First-principles data

| Formula | Case | Theory | Remark | ¹⁷O quadrupolar coupling constant C_Q [MHz] | Asymmetry parameter of the nuclear quadrupole interaction |
|---|---|---|---|---|---|
| low-density a-InGaZnO4 (ρ = 5.24 g/cm³) | O atom (bonded to 1 In, 1 Ga and 1 Zn; 3.90 Å from the defect) at an O vacancy holding one H (charge +1; as H on metal; the missing O was bonded to 2 In and 2 Zn; nearest metals Zn at 1.7 Å, In at 2.3 Å, Zn at 2.4 Å, In at 2.8 Å and Zn at 4.3 Å) | r²SCAN | such values missed their lab check; a learned potential made the glass; includes a lasting rearrangement of the glass; the sign means little, as η is near 1 | 5.26 | 0.90 |